DFT results

[HSE06 on r²SCAN geometries] low-density non-crystalline InGaZnO4 (mass density 4.75 g/cm³), O atom (bonded to 2 Ga and 1 Zn; 2.68 Å from the defect) at interstitial H (charge +1; as a hydroxyl; nearest metals Zn at 2.5 Å, Ga at 2.6 Å, Zn at 2.6 Å, In at 2.6 Å and In at 2.8 Å) (remark: such values missed their lab check; a learned potential made the glass; the sign means little, as η is near 1): nuclear quadrupole coupling constant C_Q of ¹⁷O = 4.77 MHz
[LAK on r²SCAN geometries] amorphous In2O3 (a-In2O3), O atom (bonded to 3 In at 2.08 to 2.12 Å), defect-free, quenched sample 4 (remark: such values missed their lab check; a learned potential made the glass): nuclear quadrupole coupling constant C_Q of ¹⁷O = 2.38 MHz
[LAK on r²SCAN geometries] non-crystalline In–Ga–Zn oxide with [In]:[Ga]:[Zn] = 1:1:2, O atom (bonded to 2 In and 1 Ga; 2.67 Å from the defect) at an O vacancy holding two H (charge 0; as two H on metals; the missing O was bonded to 3 In and 1 Zn; nearest metals In at 2.1 Å, Zn at 2.3 Å, In at 2.5 Å, In at 2.6 Å and Zn at 3.4 Å) (remark: such values missed their lab check; a learned potential made the glass; includes a lasting rearrangement of the glass): nuclear quadrupole coupling constant C_Q of ¹⁷O = 4.83 MHz
[HSE06 on r²SCAN geometries] amorphous In-Ga oxide (In:Ga = 1:1), O atom (bonded to 1 In and 2 Ga at 1.83 to 2.16 Å), defect-free, quenched sample 4 (remark: such values missed their lab check; a learned potential made the glass): nuclear quadrupole coupling constant C_Q of ¹⁷O = 6.05 MHz
[r2SCAN] non-crystalline In–Ga–Zn oxide with [In]:[Ga]:[Zn] = 3:1:2, O atom (bonded to 3 In and 1 Ga at 2.00 to 2.45 Å), defect-free, quenched sample 6 (remark: such values missed their lab check; a learned potential made the glass): nuclear quadrupole coupling constant C_Q of ¹⁷O = -1.97 MHz, η (EFG) = 0.54
[LAK on r²SCAN geometries] non-crystalline In–Ga–Zn oxide with [In]:[Ga]:[Zn] = 3:2:1, O atom (bonded to 2 In and 1 Ga at 1.85 to 2.18 Å), defect-free, quenched sample 2 (remark: such values missed their lab check; a learned potential made the glass): nuclear quadrupole coupling constant C_Q of ¹⁷O = 5.11 MHz
[HSE06 on r²SCAN geometries] non-crystalline In–Ga–Zn oxide with [In]:[Ga]:[Zn] = 1:4:1, O atom (bonded to 2 In and 2 Ga; 3.13 Å from the defect) at interstitial H (charge -1; as a hydroxyl; nearest metals Ga at 2.4 Å, Ga at 2.5 Å, Ga at 2.9 Å, In at 3.1 Å and Ga at 3.3 Å) (remark: such values missed their lab check; a learned potential made the glass; metals trap two of the electrons, and in HSE06 such forms are almost never as stable as charge +1): nuclear quadrupole coupling constant C_Q of ¹⁷O = 2.80 MHz
[HSE06 on r²SCAN geometries] amorphous Ga-Zn-O with Ga:Zn = 5:1, O atom (bonded to 2 Ga and 1 Zn; 3.86 Å from the defect) at interstitial H (charge +1; as a hydroxyl; nearest metals Ga at 2.4 Å, Ga at 2.6 Å, Ga at 2.6 Å, Ga at 2.8 Å and Ga at 3.4 Å) (remark: such values missed their lab check; a learned potential made the glass; includes a lasting rearrangement of the glass): nuclear quadrupole coupling constant C_Q of ¹⁷O = 3.71 MHz
[HSE06 on r²SCAN geometries] non-crystalline In–Ga–Zn oxide with [In]:[Ga]:[Zn] = 1:3:2, O atom (bonded to 1 In, 1 Ga and 1 Zn; 3.26 Å from the defect) at an O vacancy (charge 0; the missing O was bonded to 1 In and 2 Ga; nearest metals Ga at 1.5 Å, Ga at 1.6 Å, In at 2.7 Å, Zn at 3.3 Å and In at 3.5 Å) (remark: such values missed their lab check; a learned potential made the glass): nuclear quadrupole coupling constant C_Q of ¹⁷O = 4.95 MHz
[r²SCAN with semicore states] amorphous In-Ga-Zn oxide (In:Ga:Zn = 3:1:1), O atom (bonded to 4 In at 2.08 to 2.57 Å), defect-free, quenched sample 3 (remark: such values missed their lab check; a learned potential made the glass): nuclear quadrupole coupling constant C_Q of ¹⁷O = 2.74 MHz
[HSE06 on r²SCAN geometries] non-crystalline In–Ga–Zn oxide with [In]:[Ga]:[Zn] = 2:3:1, O atom (bonded to 3 In and 1 Zn; 3.69 Å from the defect) at interstitial H (charge +1; as a hydroxyl; nearest metals Ga at 2.4 Å, Ga at 2.7 Å, In at 2.7 Å, Zn at 2.8 Å and Ga at 2.9 Å) (remark: such values missed their lab check; a learned potential made the glass): nuclear quadrupole coupling constant C_Q of ¹⁷O = 1.63 MHz
[HSE06 on r²SCAN geometries] amorphous In-Ga-Zn oxide (In:Ga:Zn = 1:1:4), O atom (bonded to 4 Zn; 3.63 Å from the defect) at an O vacancy holding two H (charge 0; as two H on metals; the missing O was bonded to 4 Zn; nearest metals Zn at 1.9 Å, Zn at 2.0 Å, Zn at 2.1 Å, Zn at 2.1 Å and Zn at 3.7 Å) (remark: such values missed their lab check; a learned potential made the glass; includes a lasting rearrangement of the glass): nuclear quadrupole coupling constant C_Q of ¹⁷O = 0.64 MHz
[r2SCAN] non-crystalline In–Ga–Zn oxide with [In]:[Ga]:[Zn] = 2:2:1, O atom (bonded to 3 In and 1 Ga; to 2 In and 1 Ga without the defect; 3.49 Å from the defect) at interstitial H (charge +1; as a hydroxyl; nearest metals Zn at 2.3 Å, In at 2.5 Å, Zn at 2.6 Å, In at 2.6 Å and In at 2.8 Å) (remark: such values missed their lab check; a learned potential made the glass): nuclear quadrupole coupling constant C_Q of ¹⁷O = -3.61 MHz, η (EFG) = 0.84
[r2SCAN] non-crystalline In–Ga–Zn oxide with [In]:[Ga]:[Zn] = 10:1:1, O atom (bonded to 4 In; 2.61 Å from the defect) at an O vacancy holding two H (charge 0; as two H on metals; the missing O was bonded to 4 In; nearest metals In at 2.1 Å, In at 2.2 Å, In at 2.3 Å, In at 2.3 Å and In at 3.4 Å) (remark: such values missed their lab check; a learned potential made the glass; the sign means little, as η is near 1): nuclear quadrupole coupling constant C_Q of ¹⁷O = -2.23 MHz, η (EFG) = 0.90
[HSE06 on r²SCAN geometries] non-crystalline In–Ga–Zn oxide with [In]:[Ga]:[Zn] = 4:1:1, O atom (bonded to 2 In, 1 Ga and 1 Zn; to 3 In and 1 Zn without the defect; 1.79 Å from the defect) at interstitial H (charge -1; as a hydroxyl; nearest metals In at 2.4 Å, Zn at 2.5 Å, In at 2.5 Å, In at 2.8 Å and In at 2.9 Å) (remark: such values missed their lab check; a learned potential made the glass; metals trap two of the electrons, and in HSE06 such forms are almost never as stable as charge +1; includes a lasting rearrangement of the glass): nuclear quadrupole coupling constant C_Q of ¹⁷O = -1.61 MHz
[HSE06 on r²SCAN geometries] amorphous In-Ga-Zn oxide (In:Ga:Zn = 4:2:3), O atom (bonded to 1 In and 2 Ga; to 2 In and 2 Ga without the defect; 3.33 Å from the defect) at an O vacancy (charge +2; the missing O was bonded to 2 In and 1 Ga; nearest metals In at 2.3 Å, In at 2.3 Å, Ga at 2.4 Å, Zn at 2.6 Å and Zn at 3.4 Å) (remark: such values missed their lab check; a learned potential made the glass): nuclear quadrupole coupling constant C_Q of ¹⁷O = 6.13 MHz